Simulation summary

Within LDA, Bi substituting for Nb in NbMoS4 (Pmma) (1 in 4) (remark: doubtful: it includes the strain energy of another functional's geometry) is found to have a substitution energy of 6.0 eV.
Ti-site Nb (site 7 of 7) in HfTi₇Si₈ (No. 6) (1-in-14 replacement) was studied in r²SCAN, where its substitution energy equals 0.2 eV.
Ga-site Sn (site 2 of 5) in Ga₅P₄As (No. 8) (1-in-15 replacement) was studied in PET-MAD-S 1.6+D3(BJ) (machine-learned potential), where its substitution energy equals 1.1 eV.
Within GGA-PBE, Zn-site Ga in MgZnO₂ (No. 166) (+1% biaxial strain in the (0001) plane (cubic {111}), 1 in 7 substituted) is found to have a substitution energy of 1.1 eV.
Within LDA, N-site S in titanium nitride (TiN) (1-in-16 replacement) (remark: doubtful: it includes the strain energy of another functional's geometry) is found to have a substitution energy of 3.4 eV.
Within SevenNet-l3i5 (machine-learned potential), Cl substituting for O (site 3 of 3) in Mg4ZnO5 (R-3m) (1 in 20) is found to have a substitution energy of 4.7 eV.
Within PET-MAD-S 1.6 (machine-learned potential), S-site Cl (next to 3 W) in TaWS₂Se₂ (No. 156) (1-in-8 replacement) (remark: doubtful: it includes the strain energy of another functional's geometry) is found to have a substitution energy of 0.8 eV.
Within GGA-PBEsol, N-site Ge in ScInN₂ (No. 166) (+1.2% biaxial strain in the (0001) plane (cubic {111}), 1 in 14 substituted) is found to have a substitution energy of 5.1 eV.
Si-site B (site 1 of 5) in Ge₇Si₅ (No. 156) (1-in-15 replacement) was studied in PET-OMAD-S (machine-learned potential), where its substitution energy equals 0.5 eV.
N substituting for Ge in SiGe (P-6m2) (under +0.8% of biaxial strain in the (0001) plane, 1 in 18) was studied in GGA-PBEsol, where its substitution energy equals 1.6 eV.
Ga substituting for Sn in Sn2CSi (P-4m2) (1 in 16) was studied in LDA, where its substitution energy equals -0.2 eV.
Within PET-MAD-S 1.6 (machine-learned potential), Si-site Bi (next to 3 Ni and 6 Pd) in Pd₃Ni₃GeSi₂ (No. 143) (1-in-6 replacement) is found to have a substitution energy of 2.5 eV.
Al-site Sn in AlCu (No. 166) (1-in-16 replacement) was studied in LDA (remark: doubtful: it includes the strain energy of another functional's geometry), where its substitution energy equals 1.1 eV.
Si-site Sb (site 6 of 9) in GeSi₃ (No. 8) (1-in-18 replacement) was studied in GGA-PBEsol, where its substitution energy equals 0.9 eV.
Within r²SCAN, S-site P (next to 3 Zr) in ZrVS₄ (No. 187) ((0001)-oriented, in-plane biaxial strain of +1%, 1 of 16 sites doped) (remark: doubtful: it includes the strain energy of another functional's geometry) is found to have a substitution energy of 2.7 eV.
Within PET-OMat-S (machine-learned potential), Ge-site Al (site 1 of 2) in HfZrGe₂O₈ (No. 5) (1-in-4 replacement) is found to have a substitution energy of -1.4 eV.
Within PET-OMAD-S (machine-learned potential), Ti-site Mo in TiTaSi₄ (No. 22) (1-in-6 replacement) is found to have a substitution energy of 0.5 eV.
Within GGA-PBE, Na-site Ca in NaLiTaNbO₆ (No. 146) (1-in-4 replacement) (remark: doubtful) is found to have a substitution energy of -1.5 eV.
Sn-site Al in Nb₄Co₄Sn₃Pb (No. 215) (1-in-6 replacement) was studied in MACE-MPA-0 (machine-learned potential), where its substitution energy equals 0.2 eV.
Within PBE+D3(BJ), Se-site I in 1T-tin diselenide (No. 164) (1-in-18 replacement) (remark: doubtful) is found to have a substitution energy of -0.3 eV.
Within GGA-PBE, Al-site Ga in aluminum nitride (AlN) (No. 225) (1-in-27 replacement) is found to have a substitution energy of 2.8 eV.
Within PET-OMat-S (machine-learned potential), W substituting for Ta in TaCd3 (P4/mmm) (under +0.5% of biaxial strain in the (001) plane, 1 in 8) is found to have a substitution energy of 1.1 eV.
Within GGA-PBEsol, Ga substituting for Co in MnCoB4 (Pmm2) (1 in 4) is found to have a substitution energy of 3.3 eV.
Within GGA-PBEsol, Si substituting for N in w-BN (P63mc) (1 in 18) is found to have a substitution energy of 11.1 eV.
Within r²SCAN, Ir-site Cd in CrB-type ThIr (1-in-12 replacement) is found to have a substitution energy of 2.1 eV.
Within PBE+D3(BJ), As substituting for Se in SnSSe (P63mc) (under +0.75% of biaxial strain in the (0001) plane (on the ordered crystal's own axes), 1 in 8) is found to have a substitution energy of 1.6 eV.
Pb substituting for Ga in wurtzite GaAs (P63mc) (1 in 24) was studied in r²SCAN+rVV10 (remark: doubtful: it includes the strain energy of another functional's geometry), where its substitution energy equals 2.0 eV.
K-site Ba in KO₄Br (No. 88) (1-in-4 replacement) was studied in optB88-vdW (remark: doubtful: it includes the strain energy of another functional's geometry), where its substitution energy equals -3.0 eV.
Within r²SCAN+rVV10, Cd-site Cu in NaCdSb (No. 62) (1-in-8 replacement) is found to have a substitution energy of 0.8 eV.
Within GGA-PBE, Ag-site Li in Mg₂PdAg (No. 123) (1-in-8 replacement) is found to have a substitution energy of 0.2 eV.
Within PBE+D3(BJ), P-site As (next to 4 Ga) in Ga₃AlP₄ (No. 115) (1-in-16 replacement) is found to have a substitution energy of 0.2 eV.
Within r²SCAN, S-site As (site 5 of 8) in Ti₂WMoS₈ (No. 156) (1-in-24 replacement) (remark: doubtful: it includes the strain energy of another functional's geometry) is found to have a substitution energy of 2.1 eV.